DFT results

formula & space group & system & functional & result \\
\hline
GaNiTa & - & (110) film, ca. 12 Å thick, outermost gallium exchanged for tin & r²SCAN & density of states within about 0.2 eV of the Fermi level 0.666 states/eV per atom \\
(001)-oriented Ni7Nb2 surface & C2/m & 17.6 Å thick film & rMS-RPBEl & density of states within about 0.2 eV of the Fermi level 0.848 states/eV per atom \\
(111)-oriented Cu3Au-type Ni3Pt surface & - & 6.2 Å thick film & r²SCAN & density of states within about 0.2 eV of the Fermi level 0.938 states/eV per atom; spin polarisation near the Fermi level -81.16 %; largest spin moment on one atom 1.021 μB; orbital moment of the most magnetic element 0.038 μB \\
ScHfIr2 & I4/mmm & (100) surface, 4.4 Å film & HSE & density of states within about 0.2 eV of the Fermi level 0.554 states/eV per atom \\
Pt2Fe & I4/mmm & - & GGA-PBEsol & density of states within about 0.2 eV of the Fermi level 0.776 states/eV per atom; mean Fermi velocity 4.843 10⁵ m/s; spin polarisation near the Fermi level -17.81 %; largest spin moment on one atom 2.984 μB \\
(10-10)-oriented IrMn5 surface & P-62m & 15.1 Å thick film & OFR2 & density of states within about 0.2 eV of the Fermi level 1.150 states/eV per atom \\
(111)-oriented In2Ni6C surface & Fm-3m & 17.3 Å thick film & HISS & density of states within about 0.2 eV of the Fermi level 0.391 states/eV per atom \\
(110)-oriented Pt8Sb surface & I4/mmm & 11.9 Å thick film & SCAN+rVV10 & density of states within about 0.2 eV of the Fermi level 1.061 states/eV per atom \\
HfTiN2 & R-3m & (11-20) surface, 9.3 Å film & r²SCAN+SOC & density of states within about 0.2 eV of the Fermi level 0.422 states/eV per atom \\
(100)-oriented PtZr2Ge2 surface & P4/mbm & 13.1 Å thick film & GGA-PBEsol & density of states within about 0.2 eV of the Fermi level 0.573 states/eV per atom \\
Zr3Ni2Ge4 & C2/m & - & r²SCAN & density of states within about 0.2 eV of the Fermi level 0.472 states/eV per atom \\
MgLaCuZn & F-43m & (110) surface, 4.9 Å film & vdW-DF & density of states within about 0.2 eV of the Fermi level 0.802 states/eV per atom \\